According to r²SCAN, CaYAg4 (space group Cmmm, No. 65) has an elastic constant C44 of 28.8 GPa, an elastic constant C55 of 13.6 GPa and an elastic constant C66 of 29.1 GPa.